First-principles data

crystal  system  theory  EA − E_VBM of the defect (DD-RSH-CAM) [eV]  DD-RSH-CAM energy separation between the deepest defect level and the nearer of the VBM and CBM [eV]
wurtzite SiC  Oᵢ center  the study of a defect in DD-RSH-CAM (with r2SCAN's lattice and size correction)  2.77  0.67